DFT results

PBE gives the (11-20) surface of GeSi2 in P3m1 (3.9 Å film, hydrogen-capped) an IP of 5.0 eV.
PBE predicts that the (100) surface of AlVO4 in I-4m2 (3.7 Å film) has an IP of 7.8 eV.
LDA gives the (001) GeO$_{4}$Si surface in P2$_{1}$, No. 4 (t$_{film}$ = 21.4 Å) an IP of 8.3 eV.
PBEsol predicts that the (11$\bar{2}$0) B$_{2}$NP surface in R3m, No. 160 (t$_{film}$ = 7.3 Å) has an IP of 5.0 eV.
HSE06@PBE predicts that the (110) BO$_{4}$Sb surface in I4$_{1}$/amd, No. 141 (t$_{film}$ = 4.4 Å) has an IP of 9.4 eV.
HSE06@PBE predicts that the (010) surface of monoclinic ZrO2 in P21/c (10.4 Å film) has an IP of 4.8 eV.
HSE06@PBE gives the (001) hafnium oxide surface in Pbca, No. 61 (t$_{film}$ = 5.0 Å) an IP of 8.5 eV.
PBEsol gives a sheet of Al2BN3 an IP of 5.4 eV.
HSE06 predicts that a freestanding sheet of BiGeSbSe$_{4}$ in R3m, No. 160 (thickness 1 layer) (remark: doubtful) has an IP of 5.3 eV.
vdW-DF-cx gives the (100) surface of HfTiO4 in Pmn21 (7.8 Å film) an IP of 7.5 eV.
PBEsol predicts that the (10-10) surface of CsCdBr3 in P63/mmc (6.6 Å film) has an IP of 5.7 eV.
PBE+D3(BJ) gives a freestanding sheet of BiSb$_{5}$Se$_{3}$Te$_{6}$ in Cm, No. 8 (layer count 2) an IP of 4.8 eV.
HSE06 gives the (11-20) surface of BP in R-3m (8.1 Å film) an IP of 5.9 eV.
PBEsol gives a (100)-oriented slab of GaInO$_{3}$ (slab thickness of about 13 Å, indexed in the ordered cell, In atoms nearest the surface replaced with Sc) an IP of 6.5 eV.
PBEsol gives the (11-20) surface of Cd2AsCl in P3m1 (6.6 Å film) an IP of 5.3 eV.
HSE03 gives the (10$\bar{1}$0) alpha-aluminum fluoride surface in R$\bar{3}$c, No. 167 (t$_{film}$ = 7.1 Å) an IP of 11.3 eV.